First-principles data

DFT-LDA gives VCu3 [P63/mmc] (remark: doubtful: it includes the strain energy of another functional's geometry) a heat of formation of 0.3 eV per atom.
r2SCAN meta-GGA predicts that Sr2Zn2As3 [C2/m] (-1.2% biaxial strain in the (001) plane) has a d_max from Sr to its first coordination shell of 3.440 Å and an ε_⊥ (normal to the (001) plane) of 0.818 %.
r2SCAN+rVV10 gives HfTiPtS6 [Cm] (same cell size and shape as HfZrPtS6) an average nearest-neighbor distance of 2.419 Å and a mean bond length between the Ti site and its 6 nearest neighbours of 2.457 Å.
DFT (PBEsol) predicts that Fe2PtNiN [P4/mmm] has a local orbital moment on the most magnetic species of 0.033 Bohr magnetons, a VRH Poisson's ratio of 0.320, a longitudinal wave speed c_L in a polycrystal of 5.727 km s⁻¹, a polycrystalline transverse sound velocity of 2.946 km s⁻¹ and a θ_D^el of 443.0 K.
MS2 predicts that ordered ZnS0.5Se0.5 [Cm] (uniaxial ε_[100] = +1%, ε_⊥ = 0) has a CBM effective mass of 0.15 m_0.
r2SCAN meta-GGA gives YInOSe2 [P4/nmm] a heat of formation of -2.0 eV per atom.
LDA (VWN) predicts that LaNi2AsN [Cmcm] (+4.5% shear, axes [001] and [010]) has a D(E) averaged from about 0.2 eV below to about 0.2 eV above E_F of 0.711 states/eV per atom.
r2SCAN+rVV10 gives Mo2PtS6 [P-3m1] (on the lattice of Zr2PtS6) a D(E) averaged from about 0.2 eV below to about 0.2 eV above E_F of 0.538 states/eV per atom.